rev-vdW-DF2 gives the band of the O-H stretch of weakly hydrogen-bonded OH bonded to Si (one mode per cell) at the reacting site after the step O-MoCl4* + H2S → O-MoCl3(SH)* + HCl (earlier: MoCl5 binds at O-H and loses Cl as HCl) on Q³ α-cristobalite SiO₂(101) surface (4.9 SiOH nm⁻²) (1.6 nm² cell) (remark: such values missed their lab check in r2SCAN+rVV10; the product may have lower forms) a harmonic frequency of 3530 cm-1. DD-PBE0 on HSE06 geometries gives the Mg_Ga–Be_Ga center in monoclinic gallia (charge -1, spin 1/2, on the Ga site with 4 O at a mean 1.84 Å and the Ga site with 6 O at a mean 2.00 Å, about C1 symmetry, nucleus: Mg with 6 O at 2.00 to 2.17 Å, part of the defect, 2.17 Å from the atom with the most spin) (remark: the isotropic part lacks core polarization) an A_iso(²⁵Mg) of 1.65 MHz and a ²⁵Mg axial hyperfine parameter b (A∥ = a + 2b) of -0.24 MHz. PBE0-D3(BJ)/SMD//B3LYP-D4 with 12 explicit outer waters predicts that the loss of H⁺ from [Ba(C₂HO₄)(H₂O)₇]⁺ with uptake of H₂O, giving neutral [Ba(C₂O₄)(H₂O)₈] in aqueous solution (ligand, in any protonation state: oxalate) (remark: the same calculation in ωB97M-V/SMD missed its lab check; the method's mean absolute error on like measurements is 2.2 log units) has a pKa (25 °C) of 3.1. HISS gives a Si vacancy with 2 N in place of 2 C beside it near the interface of nitrided SiO2 on the polar faces of 4H-SiC (3.2 Å into the 4H-SiC from interface 1, the Si face, (0001), of 4H-SiC against nitrided SiO2) (remark: one site in one model; the defect moves or rebonds away from this site; its rebonding leaves an atom further out short of a bond; a broken-symmetry spin state; not checked against measurements) a passivation reaction energy (negative if exothermic) exchanging atoms with N2 molecules and graphite (Fermi level at mid-gap of 4H-SiC) of -5.94 eV.